methylated amorphous SiO2 (a model of SiOCH), with 2.8 Si-CH3 and 1.4 OH per nm², dicarbonyl(cyclopentadienyl)(ethyl)ruthenium adsorbed on a full inhibitor layer of (dimethylamino)trimethylsilane (bound by SiMe3(NMe2) + H* → SiC3H9* + C2H7N; 0.7 per nm²), 1.45 nm² cell; transition-state theory on r2SCAN+rVV10 (remark: not checked against measurements; one patch of a glass that a learned potential made; the slab may have a lower form; with estimated vibrations); Arrhenius E_des for intact molecular desorption at 250 °C: 0.51 eV; log10 of the prefactor of molecular desorption in s⁻¹ at 250 °C: 17.9; log10 k_des (k_des in s⁻¹) for desorption of the intact molecule at 150 °C: 11.8; log10 k_des (k_des in s⁻¹) for desorption of the intact molecule at 250 °C: 13.0